Computed values

| Crystal | Space group | Theory | Remark | Lowest zone-center optical phonon frequency (negative if imaginary) [1/cm] |
|---|---|---|---|---|
| Mn2CrGeN | I4/mcm | r2SCAN | doubtful | 77.41 |
| Al₂Se₅ | C2/m | PET-OMAD-S+D3(BJ) (machine-learned potential) | - | 50.36 |
| CdCoOS | P4/nmm | CHGNet 0.3.0 (machine-learned potential) | - | 17.96 |
| magnesium selenate | I4̄ | PBEsol | - | 95.12 |
| Ta₂Mo₅ | R3̄m | PBEsol | - | 146.3 |
| ScPdCuSn | F4̄3m | PET-MAD-S 1.6 (machine-learned potential) | - | 92.86 |
| InAu₂Sb | P6̄m2 | PBEsol | - | 56.81 |
| FrRhF₆ | R3̄ | PBEsol | - | 42.94 |
| Zr₂NbTe₆ | C2/m | rVV10 | - | 50.75 |
| HgZn4Te5 | Imm2 | MACE-MPA-0+D3(BJ) (machine-learned potential) | - | 26.10 |
| ordered Ta₀.₈Nb₀.₂Mo | P4/mmm | MACE-MPA-0 (machine-learned potential) | - | 40.15 |
| Ga₅AlN₃Sb₃ | Cm | MACE-MPA-0 (machine-learned potential) | - | 52.95 |